- Ga3AlP4 (space group P-43m), Bi on Ga's site, an ordered alloy: HSE06 (remark: a further charge may be stable) upper limit of the stable charge-state range 2 e, lower limit of the stable charge states 0.00 e
- MgZn7Se8 (space group F-43m, #216), Si incorporated on the Mg sublattice (Si(Mg)), ordered phase of the alloy: HSE06 (remark: a further charge may be stable) upper limit of the stable charge-state range 2 e, lower limit of the stable charge states 0.00 e